First-principles data

## Pu2C3-type yttrium sesquicarbide, DFT-r2SCAN optimised crystal structure
LAK + Boltzmann transport with a constant mean free path results
remark: the same calculation in r2SCAN missed its lab check
apparent carrier concentration from the magnitude of the mean Hall coefficient at 295 K: 0.410 ×10²² cm⁻³
μ_H/λ at 295 K (mean free path λ in nm): 2.52 cm²/Vs

## the gas-phase dissociative electron attachment e⁻ + MgCp(SH) → MgCp⁻ + SH
r²SCAN-D4//ωB97X-D3(BJ) results
remark: not checked against measurements
thermodynamic threshold (T = 0 K): 2.80 eV

## bare Ru(0001), MoO2Cl2 adsorbed on a full inhibitor layer of pyridine (bound by pyridine → pyridine*; 2.5 per nm²), 1.57 nm² cell
transition-state theory on rev-vdW-DF2//r²SCAN+rVV10 results
remark: not checked against measurements; the inhibitors move aside, over an unknown barrier; with estimated vibrations
E_a(molecular desorption, 400 °C) in the Arrhenius rate law: 1.74 eV
decadic logarithm of the molecular desorption rate constant in s⁻¹ at 250 °C: 0.6
decadic logarithm of the molecular desorption rate constant in s⁻¹ at 400 °C: 4.4
decadic logarithm of the molecular desorption rate constant in s⁻¹ at 550 °C: 6.7

## amorphous mixed oxide of indium, gallium and zinc in the atomic proportions 3:2:1, In atom (neighbours O at 2.13, 2.19, 2.20 and 2.30 Å; H at 1.77 Å; nearest metal Ga at 2.92 Å; 1.77 Å from the defect) at an O vacancy holding one H (charge -1; as H on metal; the missing O was bonded to 2 In and 1 Zn; nearest metals In at 2.0 Å, Zn at 2.3 Å, In at 2.5 Å, Ga at 2.8 Å and Ga at 3.4 Å)
HSE06 on r²SCAN geometries results
remark: such values missed their lab check, which had only other elements; a learned potential made the glass; it may ionize in a larger cell; metals trap two of the electrons, and in HSE06 such forms are almost never as stable as charge +1
QCC C_Q for In-115: -333 MHz
quadrupole asymmetry parameter η: 0.14

## B2H6 on fluorinated alpha-Al2O3(0001) with 15.3 bridge-bonded F per nm², non-dissociative adsorption, θ = 0.73 nm⁻²
ωB97M-V//r²SCAN+rVV10 results
remark: not checked against measurements
energy of adsorption, negative when adsorption is favorable: -0.23 eV

## cluster of 6 Ir atoms on TiN(111) where the next N layer is replaced in full by O, most stable of the structures adsorbed flat
r²SCAN+rVV10 results
remark: an idealized termination
shortest intracluster Ir–Ir distance: 2.42 Å
d_min to surface O: 1.99 Å
cluster net charge from Bader analysis: 1.61 e
Hirshfeld-partitioned net spin moment on the supported cluster: 2.7 μB
E_adh (vs. isolated cluster at its as-adsorbed geometry, positive if bound): 3.62 eV

## electron-attachment-induced cleavage of vapor-phase InClI2 into neutral InI2 and the atomic chlorine anion
PBE0-D3(BJ)//ωB97X-D3(BJ) results
remark: not checked against measurements
thermodynamic threshold (T = 0 K): 0.01 eV

## amorphous oxide of In and Zn in the atomic ratio 1:1, H atom (neighbours In at 1.80 Å (which has 4 O), In at 2.10 Å (5 O); nearest O at 2.54 and 2.78 Å) at an O vacancy holding two H (charge 0; as two H on metals; the missing O was bonded to 2 In and 1 Zn; nearest metals Zn at 1.9 Å, In at 2.0 Å, In at 2.1 Å, In at 3.1 Å and In at 3.4 Å)
HSE06 on r²SCAN geometries results
remark: such values missed their lab check, which had only other elements; a learned potential made the glass; includes a lasting rearrangement of the glass
electric quadrupole coupling constant C_Q of the ²H nucleus: 0.065 MHz
quadrupole asymmetry parameter η: 0.08

## SiC (4H polytype, (0001) surface, one OH bound to each top Si), (dimethylamino)trimethylsilane adsorbed, supercell area of 0.98 nm²
transition-state theory on ωB97M-V//r²SCAN+rVV10 results
remark: not checked against measurements; on the hexagonally stacked one of this polytype's two terraces
E_a(molecular desorption, 250 °C) in the Arrhenius rate law: 0.58 eV
decadic logarithm of the molecular desorption rate constant in s⁻¹ at 150 °C: 10.9
decadic logarithm of the molecular desorption rate constant in s⁻¹ at 250 °C: 12.3

## O interstitial in amorphous In-Ga-O (In:Ga = 2:1), site with a peroxo group for q = 0, binding Ga (2.07 Å) and two In (2.31, 2.55 Å) through one O, and two In (2.14, 2.19 Å) through the other
DD-PBE0 results
remark: a learned potential made the glass; not checked against measurements, and a related check on crystals missed; a single hole may be bound too weakly; one site in one model
effective U parameter (correlation energy): -1.15 eV

## the aqueous cleavage of the Si-N bond of Si(OH)3-NHSi(OH)3 (a cluster model of silicon nitride) by OH⁻, 3 further explicit waters, etchant at 1 mol/L, associative path
ωB97M-V/SMD//B3LYP-D4 results
remark: this method missed its lab check
ΔG(separated reactants → reactant complex) at 25 °C: -15.8 kJ/mol
G_rel of the Si–O bond-forming, H-transfer transition state TS1 (25 °C, zero at separated reactants): 28.4 kJ/mol
relative Gibbs energy of intermediate 1 (adduct, 25 °C, separated reactants = 0): 2.6 kJ/mol
TS2 free energy referenced to the free reactants (H-transfer step, T = 25 °C): 31.6 kJ/mol
Gibbs free energy of the second intermediate (adduct) relative to the separated reactants at 25 °C: -12.4 kJ/mol
ΔG‡ for Si-N bond cleavage via TS3 measured from the separated reactants at 25 °C: -11.4 kJ/mol

## amorphous-phase InGaZnO4, In atom (bonded to 4 O and 1 H; to 5 O without the defect; 2.34 Å from the defect) at an O vacancy holding one H (charge +1; as H on metal; the missing O was bonded to 1 In, 1 Ga and 1 Zn; nearest metals Ga at 1.7 Å, Zn at 2.1 Å, In at 2.3 Å, Zn at 2.8 Å and Zn at 3.0 Å)
HSE06 on r²SCAN geometries results
remark: such values missed their lab check, which had only other elements; a learned potential made the glass; the sign means little, as η is near 1
QCC C_Q for In-115: -385 MHz